First-principles data

Task: estimate the optPBE-vdW result for the (110) AuZnGe surface (No. 216) (8.6 Å thick layer) (remark: doubtful: it includes the strain energy of another functional's geometry).
Answer: specific surface energy 0.81 J m-2

Task: estimate the r2SCAN result for Na substituting for Sr (5-fold site) in Sr2HgP2 (Cmc21) (25% Na).
Answer: calculated widest band gap in the vicinity of the Fermi level 0.837 eV and calculated energy gap between occupied and unoccupied states 0.000 eV

Q: What does r2SCAN give for the (110) MnCo3Ga4 surface (No. 123) (3.9 Å thick layer)?
A: The specific surface energy is 1.35 J m-2.

Task: estimate the r2SCAN result for a substitutional Au impurity at the Al site (Au_{Al}) in chalcopyrite AgAlTe2 (substitution level 1/10).
Answer: lattice constant a 6.362 angstrom, lattice constant c 12.14 angstrom, doped-site bond distance d_avg, averaged over the 4 nearest neighbours 2.703 angstrom and volume change per atom -0.029 %

Q: What does r2SCAN give for a neutral Ir antisite on the Ga site (Ir_{Ga}) (13-fold site) in SrIrRh2Ga4 (No. 166) (32-atom supercell, referenced to the pure elements)?
A: The ΔEf is 2.15 eV.

Q: What does r2SCAN give for a neutral La antisite on the Co site (La_{Co}) in LaRuCoB2 (No. 119) (25-atom host supercell)?
A: The mean outward NN displacement Δr around the defect is 0.492 angstrom and the max. displacement of host atoms is 0.499 angstrom.

Task: estimate the r2SCAN result for a neutral C interstitial in YCu4Ga8 (C2/m) (26-atom cell, from the pure elements).
Answer: ΔEf 2.22 eV

Q: What does HISS give for Mg4FeRh5 (P4/mmm)?
A: The magnetic moment is 0.48 μ_B/atom.

Q: What does PBEsol give for Co6BSn2 (No. 225)?
A: The N(E) within ~0.4 eV of EF is 1.141 states/eV per atom, the degree of spin polarisation around EF is -5.49 %, the GH is 107.9 GPa, the Young's modulus (Voigt–Reuss–Hill average) is 274.4 GPa, the elastic tensor component C11 is 324.3 GPa and the elastic tensor component C12 is 138.9 GPa.

Q: What does PBEsol give for a substitutional F impurity at the N site (F_{N}) (next to 4 Hf and 2 Zr) in ordered Hf1.5Zr0.5N (No. 12) (substitution level 1/12)?
A: The substitution energy is 0.58 eV.

Q: What does r2SCAN give for a neutral Hf antisite on the Pd site (Hf_{Pd}) (site 4 of 4) in Hf2Pd9Sn (No. 123) (24-atom host supercell)?
A: The mean outward NN displacement Δr around the defect is 0.040 angstrom and the max. displacement of host atoms is 0.188 angstrom.

Task: estimate the PET-MAD-S 1.6 (machine-learned potential) result for PbCdSn2SeS3 (No. 8).
Answer: GH 20.72 GPa, Young's modulus (Voigt–Reuss–Hill average) 53.57 GPa, Γ-point frequency of the computational cell's topmost phonon branch 230.7 cm⁻¹, νH 0.293, longitudinal wave speed cL in a polycrystal 3.412 km/s and isotropic aggregate VS 1.847 km/s

Task: estimate the HSE06 result for the (11-20) BaIrNiCu surface (No. 160) (4.2 Å thick layer) (remark: doubtful: it includes the strain energy of another functional's geometry).
Answer: specific surface energy 1.08 J m-2

Task: estimate the PET-MAD-S 1.6 (machine-learned potential) result for Ti3VAl2N2 (No. 156).
Answer: wavenumber of the lowest-lying optical phonon at the Brillouin zone centre (negative if imaginary) 106.8 cm⁻¹

Q: What does HSE06 give for a substitutional Rh impurity at the W site (Rh_{W}) in WAl12 (No. 204) (substitution level 1/4) (remark: doubtful)?
A: The N(E) within ~0.4 eV of EF is 0.240 states/eV per atom.

Task: estimate the r2SCAN result for Bi substituting for Se in Cu3SbSe4 (P-43m) (1 in 16).
Answer: lattice constant a 5.692 angstrom, doped-site bond distance d_avg, averaged over the 4 nearest neighbours 2.710 angstrom and volume change per atom 1.786 %